Simulation summary

Sr2ZnO2Br2 in I4/mmm
functional: a fit to the RPA's screening (on r2SCAN's bands)
inverse range of the screening: 1.34 Å⁻¹

CaHSI in P63mc
functional: a fit to the RPA's screening (on r2SCAN's bands)
inverse range of the screening: 1.19 Å⁻¹